{"compound": "amorphous InGaZnO4", "system": "O atom (bonded to 1 Ga and 2 Zn; 3.39 Å from the defect) at interstitial H (charge +1; as a hydroxyl; nearest metals Zn at 2.3 Å, Zn at 2.3 Å, Zn at 2.6 Å, Zn at 2.6 Å and In at 2.8 Å)", "method": "HSE06 on r2SCAN geometries", "remark": "such values missed their lab check; a learned potential made the glass", "oxygen-17 quadrupolar coupling C_Q [MHz]": 4.50}